GaIr4Mn (P-6m2, hexagonal); r2SCAN; elastic shear modulus: 133 GPa; E: 342 GPa
Ni6Y3N (P21/m, monoclinic); r2SCAN (remark: the magnetic order is undecided); highest magnetic moment on any atom: 0.49 μ_B; μ_0M: 0.07 T; magnitude of the spin polarisation P at the Fermi energy: 26 %; energetic preference for ferromagnetism over the lowest-lying alternative ordering: 0.0 meV per magnetic atom
Mo2HfO5 (P-1, triclinic); r2SCAN+rVV10; density: 8.40 g/cm^3; E_hull (compound itself excluded from the hull): 50 meV atom⁻¹; cohesive energy per atom: 6.73 eV/atom
VSBr (P21/m); r2SCAN+rVV10; theoretical band gap: 0.24 eV